Computed values

| formula | space group | system | theory | remark | result |
|---|---|---|---|---|---|
| B2OS2 | Cmc21 | - | HSE06 | - | calculated min. direct gap 4.60 eV; D_calc 2.65 g cm⁻³; decomposition energy (negative if stable) 143 meV atom⁻¹ |
| Nb4MoGaSn2 | I4/mcm | - | r2SCAN+rVV10 | - | E_form -0.27 eV/atom |
| Pb2Ru2O7 | Ima2 | - | HSE06 | - | calculated min. direct gap 0.26 eV |
| LaO(O2) | C2/m | - | r2SCAN+rVV10 | - | shear modulus of elasticity 40 GPa; Young modulus 107 GPa |
| BeGeN2 | I-42d | temperature: 300 | Boltzmann equation in the hybrid HSE06 | - | HSE06 lattice thermal conductivity κ_lat at 300 K, averaged over x, y and z 82.1 W m⁻¹ K⁻¹; min. principal κ_L (300 K, BTE, HSE06) 77.31 W m⁻¹ K⁻¹; lattice thermal conductivity anisotropy ratio κ_max/κ_min at 300 K (BTE, HSE06) 1.19; mean frequency-normalised phonon linewidth at 300 K from HSE06 Boltzmann transport 0.22 %; HSE06 BTE fraction of phonon thermal conductivity arising from intermode tunneling at 300 K 0.36 % |
| Sm3InS | Pnma | - | Meep, on r2SCAN | - | wire-grid polarizer extinction ratio at 365 nm 18.1 dB; optical transmission through the wire-grid polarizer (WGP) at 365 nm 65 % |
| BePO2N | P21 | - | HSE06 | - | calculated band gap 7.78 eV |
| GaAl7N8 | Cm | - | r²SCAN | - | lattice thermal conductivity along the a axis at 300 K from the Boltzmann transport equation with r2SCAN 124.96 W m⁻¹ K⁻¹; κ_lat,b (300 K, BTE, r2SCAN) 147.10 W m⁻¹ K⁻¹; c-axis lattice thermal conductivity at 300 K from the Boltzmann transport equation with r2SCAN 137.63 W m⁻¹ K⁻¹; phonon mean-free-path at a normalised accumulated thermal conductivity of 0.5 at 300 K (Peierls–Boltzmann equation, r²SCAN) 654.6 nm; isotope-pure κ_ph at T = 300 K, averaged over directions (BTE, r2SCAN) 142.90 W m⁻¹ K⁻¹; proportion of heat-carrying phonon scattering due to four-phonon interactions in an r2SCAN BTE calculation at 300 K 2.0 % |
| Be2PoTe | P-4m2 | temperature: 300 | r2SCAN+rVV10 | - | c-axis lattice thermal conductivity at 300 K from the Boltzmann transport equation with r2SCAN 35.32 W m⁻¹ K⁻¹ |
| FeIn | P4/mmm | - | r²SCAN | - | E_form 0.24 eV/atom |
| Sr4La4Al6WSiO24 | Cmmm | - | r²SCAN | - | shear modulus of elasticity 128 GPa; Young modulus 315 GPa |
| TlGa2I3 | P21/m | - | r2SCAN+rVV10 | - | E_form -0.44 eV/atom |
| hafnium oxysulfide | R3m | - | r2SCAN+rVV10 | - | shear modulus of elasticity 71 GPa; Young modulus 182 GPa |
| Si10C9 | C222 | (010) surface | r²SCAN | - | valence band maximum below the vacuum level 5.59 eV |
| InSn2Sb | R3m | gap: HSE06, wavelength: 365, period: 100, width: 30, height: 150 | an index that was given by hand | a lower bound, with an index that was given by hand | wire-grid polarizer extinction ratio at 365 nm 67.6 dB |
| Na2Ca3Br6Cl2 | R-3m | - | r2SCAN+rVV10 | - | D_calc 2.90 g cm⁻³; decomposition energy (negative if stable) 27 meV atom⁻¹; E_coh 3.80 eV/atom |
| SrCaCo2N2 | P-4m2 | temperature: 300 | r²SCAN | - | proportion of heat-carrying phonon scattering due to four-phonon interactions in an r2SCAN BTE calculation at 300 K 6.2 %; phonon mean-free-path at a normalised accumulated thermal conductivity of 0.5 at 300 K (Peierls–Boltzmann equation, r²SCAN) 27.5 nm |
| Cu2ZnO2 | P41212 | temperature: 300 | Boltzmann equation in PET-MAD, on a structure that the potential relaxed and DFT didn't | - | directionally averaged lattice contribution to the thermal conductivity at 300 K (MLFF + BTE) 4.38 W m⁻¹ K⁻¹; highest principal lattice thermal conductivity at 300 K from the Peierls–Boltzmann equation with a machine-learned force field 4.89 W m⁻¹ K⁻¹; min. principal κ_L (300 K, BTE, MLIP) 4.12 W m⁻¹ K⁻¹; anisotropy factor κ_lat(max)/κ_lat(min) at T = 300 K from the BTE with MLIP force constants 1.19; direction-averaged LTC in the isotopically pure limit at 300 K (MLP-based phonon BTE) 4.44 W m⁻¹ K⁻¹; average phonon broadening relative to mode frequency at 300 K from the BTE with a machine-learning force field 1.30 % |
| Ti2VN3 | P-3m1 | - | r²SCAN | - | D_calc 5.59 g cm⁻³; decomposition energy (negative if stable) 28 meV atom⁻¹; E_coh 6.45 eV/atom; Fermi-level density of states 0.41 per eV per atom |
| BeSiP2 | P-4m2 | temperature: 300 | Boltzmann equation in r2SCAN | - | average κ_L (r2SCAN, 300 K) 145.0 W m⁻¹ K⁻¹; smallest eigenvalue of the κ_L tensor at 300 K (r2SCAN-BTE) 115.50 W m⁻¹ K⁻¹; max/min LTC anisotropy at 300 K (DFT-r2SCAN + BTE) 1.38; average phonon linewidth-to-frequency ratio at 300 K from the Boltzmann transport equation with r2SCAN 0.23 %; off-diagonal fraction κ_OD/κ_L at 300 K (BTE, r2SCAN) 0.04 % |
| Ca8Pd | Fm-3m | - | r2SCAN, from the optical spectrum | - | plasma frequency of the Drude term 3.44 eV |
| MgBi2 | Cmcm | - | a learned potential | - | relative energy of the lowest competing CSP structure (this crystal = 0, both MLIP-relaxed) -54 meV atom⁻¹ |
| K2TlZn6Sc3O12 | C2/m | - | r²SCAN | - | net spin moment 0.00 μB/atom |
| HfZr2TiN4 | P4/mmm | - | r²SCAN | - | average volume per atom 11.4 Å³ per atom |